Computed values

Compound & Symmetry & System & Method & Remark & Result \\
\hline
fluorinated bixbyite In$_{2}$O$_{3}$(111) with 3.4 F/nm² & - & ligand transfer F* + Al(CH3)3 → CH3* + AlF(CH3)2, which hands CH3 to a top In atom (originally bonded to 3 O and 3 F), lateral cell area of 1.78 nm² & HSE06-D3(BJ)//r2SCAN+rVV10 & not checked against measurements; the reagent may bind far more strongly at the surface's O & adsorption energy before reaction (negative if bound) -1.81 eV \\
HCOOH* → HCO* + OH* on molybdenum(110) with a preadsorbed acac layer of 2.3 acac per nm² & - & 1.75 nm² cell, acac: acetylacetonate & r2SCAN+rVV10//rev-vdW-DF2 & the same calculation in rev-vdW-DF2 missed its lab check on clean surfaces' barriers; the layer rearranges into a higher form than its reference, and a lower one may exist; the layer rearranges into a lower form than its reference; the layer has a lower arrangement that the search missed & reverse activation barrier from the separately adsorbed products 2.12 eV \\
gas-phase abstraction Rh(EtCp)(chd) + H → Rh(cyclo[CH2CHCHCHCHCH])(EtCp) + H2 & - & chd: 1,3-cyclohexadiene & ωB97M-V//ωB97X-D3(BJ) & this method missed its lab check on activation energies & activation enthalpy at 298 K (from separated reactants, doublet path) 11.1 kJ/mol \\
zinc-blende InP & F-43m & Pt migration by the interstitial mechanism, path: the lowest for long-range travel, charge 0 & DFT (PBEsol) & the same calculation in r2SCAN missed its lab check & lowest principal value of the saddle's elastic dipole less the ground state's orientation average (positive if it expands the crystal) -3.5 eV; middle principal value of the saddle's elastic dipole less the ground state's orientation average (positive if it expands the crystal) -3.5 eV; highest principal value of the saddle's elastic dipole less the ground state's orientation average (positive if it expands the crystal) 4.0 eV \\